DFT results

| Compound | Space group | Method | Result |
|---|---|---|---|
| LaPdScS3 | P21/m | r²SCAN | bulk modulus 84 GPa |
| Cs₂GaTiS₄ | Fddd, no. 70 | r2SCAN+rVV10 | nearest neighbours (Ga–S) 2.29 Å; nearest neighbours (Ti–S) 2.33 Å; nearest neighbours (Cs–S) 3.67 Å |
| Cu₄Zn₄Al | I4/mmm, no. 139 | r²SCAN | field gradient Vzz (Cu) -0.74 ×10²¹ V/m²; field gradient's asymmetry (Cu) 0.44; quadrupole coupling size (Cu) 3.96 MHz; highest NQR line (Cu) 2.04 MHz; field gradient Vzz (Zn) 0.87 ×10²¹ V/m²; field gradient's asymmetry (Zn) 0.31 |
| Sc2Zr5O13 | R3 | r²SCAN | electron density of states mass 7.5 m_e; effective density of conduction states at 300 K 5.2e+20 per cm³; distance to the next conduction band 0.00 eV; hole mass 4.9 m_e; hole density of states mass 4.9 m_e; effective density of valence states at 300 K 2.7e+20 per cm³ |